4H-carborundum, Ni in an interstitial position, 4H polytype, charge +1, 1 unpaired electron(s) by HSE06 (partly with r²SCAN force constants) + T-matrix (remark: not checked against measurements; the defect's scattering is probably a little low; a charged defect's resonance can depend on the cell's size; leaves out scattering by the defect's spin or reorientation; rough, as its electronic state depends on the k-points) => lowest resonance frequency of phonon scattering from scattering phase shifts, sharp and broad resonances alike 3.6 THz